Q: What does PBEsol give for the (001) surface of CaCo4As2 (P42/mnm) (9.0 Å film)?
A: The magnetization M is 0.50 μ_B/atom.

Q: What does PBEsol give for As substituting for O (next to 2 Ge and 1 Sn) in SnGeO4 (Cmmm) (1 in 16)?
A: The substitution energy is 6.35 eV.